According to LAK on r2SCAN geometries, an O atom (bonded to 3 In; 3.71 Å from the defect) at interstitial H (charge -1; as H on metal; nearest metals Ga at 1.6 Å, Ga at 2.3 Å, Ga at 2.4 Å, Ga at 2.9 Å and In at 3.2 Å) in amorphous oxide of In and Ga in the atomic ratio 1:5 (remark: such values missed their lab check; a learned potential made the glass; usually not the lowest form at this charge) has a quadrupole coupling C_Q of ¹⁷O of 3.84 MHz.
According to HSE06 on r2SCAN geometries, an O atom (of a hydroxyl; neighbours Zn at 2.08 Å (which has 3 O), In at 2.15 Å (6 O), In at 2.43 Å (6 O); H at 0.968 Å; 0.97 Å from the defect) at interstitial H (charge -1; as a hydroxyl; nearest metals Zn at 2.5 Å, In at 2.6 Å, In at 2.7 Å, In at 2.7 Å and In at 2.7 Å) in melt-quenched amorphous InGaZnO4 (quench rate 3 K/ps) (remark: such values missed their lab check; a learned potential made the glass; metals trap two of the electrons, and in HSE06 such forms are almost never as stable as charge +1; includes a lasting rearrangement of the glass) has a quadrupole coupling C_Q of ¹⁷O of -5.97 MHz and a field-gradient asymmetry η of 0.26.